First-principles data

amorphous InGaZnO4 of low density (4.75 g/cm³), In atom (bonded to 5 O; 2.80 Å from the defect) at interstitial H (charge -1; as a hydroxyl; nearest metals Ga at 2.5 Å, Zn at 2.7 Å, In at 2.8 Å, In at 3.1 Å and In at 3.1 Å); r2SCAN (remark: not checked against measurements; a learned potential made the glass; metals trap two of the electrons, and in HSE06 such forms are almost never as stable as charge +1; includes a lasting rearrangement of the glass; without the cell's charged background, about 0.2 eV higher per unit of positive charge; with the core hole its sign may differ); initial-state indium 1s core-electron binding energy minus its mean value in the film without defects: 0.37 eV; initial-state indium 1s core-electron binding energy minus that of the same atom without the defect: 0.19 eV